Calculated properties

Calculations on the aqueous conversion of [In(CH3N5)(OH)(H2O)4]²⁺ (octahedral, singlet, ligand bound by 1 ring N, protonated at ring N) to [In(CH3N5)(OH)(H2O)5]²⁺ (pentagonal bipyramidal, singlet, ligand bound by 1 ring N, protonated at ring N) (balanced by liquid water; ligand, in any protonation state: 5-aminotetrazolate) with PBE0-D3(BJ)/SMD//B3LYP-D4 with no outer waters (remark: not checked against measurements) yield a standard-state Gibbs free energy change (25 °C) of 27.5 kJ/mol.

With HSE06-D3(BJ)//r2SCAN+rVV10, we obtain for tricarbonyl(trimethylenemethane)ruthenium adsorbed on a full inhibitor layer of CF3COOH (bound by CF3COOH + NH2* → C2O2F3* + NH3; 3.4 per nm²) on amorphous Si3N4 surface with 4.3 NH2 nm⁻² and 4.3 NH nm⁻² (A = 1.16 nm² per cell) (remark: not checked against measurements; one patch of a glass that a learned potential made; the slab has a lower form) a molecular adsorption energy (negative if bound) of -0.44 eV.

Calculations on the initial uptake of MoOF4 with no inhibitor on model native CuO_x surface (Cu2O(100), 5.6 bridge-bonded OH per nm²) relative to an amorphous SiO2 surface (4.1 OH per nm²) (precursor pressure at the surface 10 Pa) with transition-state theory on r2SCAN+rVV10 (no better than guessing on published processes) (remark: this method missed its lab check on sticking probabilities; first steps on ideal surfaces, not a film's selectivity; one patch of a glass that a learned potential made; the slab has a lower form; this approach missed its lab check on selectivity) yield a decades of uptake selectivity, oxidised Cu over SiO2, at 250 °C of 0.0, a decades of uptake selectivity, oxidised Cu over SiO2, at 400 °C of 0.5 and a decades of uptake selectivity, oxidised Cu over SiO2, at 550 °C of 1.1.

With GGA-PBEsol, we obtain for perovskite SrTiO3 with 6 Zr for Ti in 8 formula units (one quasi-random cell, stress-free, space group P21) (remark: not checked against measurements) a lowest zone-centre optical mode frequency (40-atom cell, LO–TO splitting neglected) of 67 cm⁻¹ and an ω_max(Γ) (optical modes, 40-atom cell, no LO-TO splitting) of 791 cm⁻¹.

Calculations on one Ir atom on free-standing monolayer 1H-TaS2 with one Ta vacancy with r2SCAN+rVV10 on rev-vdW-DF2 geometries (remark: this method missed its lab check; noisy, as this method makes the sheet falsely magnetic) yield an E_sheet + E_free atom − E_sheet+atom at the most stable site of 11.75 eV, a transition-state energy for penetration relative to the free atom of -7.03 eV, an energy at the global minimum site vs. adatom on the pristine sheet of -6.61 eV and an energy difference between the penetration transition state and an adatom on the pristine sheet, positive if the transition state is higher of -1.89 eV.

With LAK on r2SCAN geometries, we obtain for an O atom (neighbours Zn at 1.90 Å (which has 3 O), Zn at 1.96 Å (4 O), Zn at 1.97 Å (4 O), Zn at 2.19 Å (5 O); 3.84 Å from the defect) at an O vacancy holding one H (charge 0; as H on metal; the missing O was bonded to 2 In and 2 Zn; nearest metals Zn at 2.0 Å, In at 2.1 Å, In at 2.4 Å, Zn at 3.0 Å and Zn at 3.1 Å) in amorphous indium zinc oxide with an atomic In:Zn ratio of 1:3 (remark: not checked against measurements; a learned potential made the glass; this form is never the stable one in HSE06) an isotropic component of the ¹⁷O hyperfine tensor of -36.4 MHz, a ¹⁷O hyperfine coupling Axx (smallest-magnitude principal value) of -24.7 MHz, a ¹⁷O hyperfine coupling Ayy (intermediate-magnitude principal value) of -25.0 MHz and a largest-magnitude principal value of the ¹⁷O hyperfine tensor of -59.5 MHz.

With RPBE//rev-vdW-DF2, we obtain for CO/Rh(111) with 4.0 CO nm⁻² preadsorbed (in-plane cell area 1.01 nm²) (remark: the same calculation in rev-vdW-DF2 missed its lab check on clean surfaces) a chemisorption or physisorption energy (negative if bound) of -1.39 eV and a ΔE_ads relative to the clean surface (positive = weaker adsorption) of 0.19 eV.

With r2SCAN+rVV10, we obtain for interstitial P in α-As2Te3 (C2/m) (remark: this charge state isn't settled) a d_min(P–Te), q = +3 of 2.45 Å and a d_min(P–As), q = -1 of 2.40 Å.

Calculations on the gas-phase dissociative electron attachment e⁻ + MoOCl(NEt2) → MoOCl⁻ + NEt2 with B2GP-PLYP-D3(BJ)//ωB97X-D3(BJ) (remark: not checked against measurements; a ground state's spin is unsure) yield a minimum energy thermochemically required for the reaction at 0 K of 2.08 eV.

Calculations on Br on O's site in alpha-quartz SiO2 (P3221) (net spin 1 μB at charge 0 and 0 μB at charge -1) with r2SCAN + one-dimensional multiphonon theory with HSE06 coupling (remark: other routes probably dominate; such values missed their lab check badly, and real capture can be far faster) yield a hole capture cross section by direct multiphonon emission at 300 K for the defect in charge state -1 of 6.5e-21 cm².

Calculations on an O atom (in CH3O3S; bonded to S) of reacted MeSO3H (split into CH3O3S (on Hf) and H (on O)) on amorphous HfO2 with 6.7 OH groups/nm² (θ = 0.84 nm⁻²) with PBEsol ΔSCF on r2SCAN+rVV10 geometries (remark: not checked against measurements; one small patch, and a learned potential made the glass; other products may be lower) yield a chemical shift ΔEb of the O 1s photoelectron line against S-bonded O in methanesulphonic acid vapour of -2.25 eV.

Calculations on CH3CH2CHC(ads) → CH3CHCHC(ads) + H(ads) on TiN(100) with mixed N/Ti termination with r2SCAN+rVV10//rev-vdW-DF2 (remark: the same calculation in rev-vdW-DF2 missed its lab check) yield an ETS − EIS, with the adsorbed reactant as initial state of 1.18 eV.